Calculated properties

We ran r²SCAN on Ag2Nb4O7(SeO3)4 in P-1, triclinic and found that its mean Bader basin volume (Ag) is 19.0 Å³, its mean Bader basin volume (Nb) is 9.2 Å³, its mean Bader basin volume (Se) is 15.8 Å³ and its mean Bader basin volume (O) is 14.5 Å³.
We ran r²SCAN on Ac2PH2Br in P-3m1, trigonal and found that its field gradient Vzz (Ac) is 26.9 ×10²¹ V/m², its field gradient's asymmetry (Ac) is 0.00, its field gradient Vzz (P) is -0.131 ×10²¹ V/m², its field gradient's asymmetry (P) is 0.00, its field gradient Vzz (H) is -0.32 ×10²¹ V/m² and its field gradient's asymmetry (H) is 0.00.